- 4-atom W nanocluster on adsorbate-free beta-Si$_{3}$N$_{4}$(0001), most favorable adsorption geometry found, cluster unreacted with the surface: r2SCAN+rVV10 (remark: this method missed its lab check; the intact adatom is only metastable; the surface is metastable, as it has a lower form) binding energy per atom relative to isolated adatoms (positive = bound) -0.08 eV, reaction energy for cluster(N) → cluster(N−1) + isolated adatom, all adsorbed -0.71 eV
- supported Ta_2 cluster on bare RuAl(110), most favorable adsorption geometry found, cluster unreacted with the surface: r2SCAN+rVV10 (remark: this method missed its lab check; the program warned about an electronic state; the slab's magnetism may be an artefact) binding energy per atom relative to isolated adatoms (positive = bound) -0.27 eV, reaction energy for cluster(N) → cluster(N−1) + isolated adatom, all adsorbed -0.53 eV, energy per metal atom referenced to the bulk phase of the metal 1.03 eV, per-atom atomization energy of the supported cluster, to free atoms and the bare surface 7.28 eV
- supported Co_2 cluster on bare InP(110), lowest-energy configuration found, surface reaction allowed: r2SCAN+rVV10 (remark: this method missed its lab check; an atom lies within the surface; it reacts with the surface, and a lower structure may well be missing) binding energy per atom relative to isolated adatoms (positive = bound) 0.20 eV
- Au_6 on F-terminated TiN(111), F filling every site of the next N layer, most favorable adsorption geometry found, cluster unreacted with the surface: PBEsol (remark: the same calculation in r2SCAN+rVV10 missed its lab check; the intact adatom is only metastable; a larger cell may hold a lower, longer shape; an idealized termination) binding energy per atom relative to isolated adatoms (positive = bound) 1.91 eV, reaction energy for cluster(N) → cluster(N−1) + isolated adatom, all adsorbed 3.09 eV
- a 6-atom Pt cluster on bare wurtzite ZnO(10-10), lowest form found, unreacted with the surface: HSE06+D3(BJ)//r2SCAN+rVV10 (remark: the same calculation in r2SCAN+rVV10 missed its lab check; the intact adatom is only metastable; rests on an intact structure that is metastable against reacting with the surface; the program warned about an electronic state) binding energy per atom relative to isolated adatoms (positive = bound) 1.35 eV